Computed values

At the SevenNet-0 (machine-learned potential) level, Cd2ZnTe3 in P3m1, no. 156 (-0.5% biaxial strain in the (0001) plane) shows a lowest optical phonon at the zone centre (negative if imaginary) of 27.23 cm⁻¹. At the PET-OMat-S+D3(BJ) (machine-learned potential) level, ZrSn2S4Se2 in Cm, no. 8 (+1.5% biaxial strain in the (010) plane) shows a lowest optical phonon at the zone centre (negative if imaginary) of 40.92 cm⁻¹.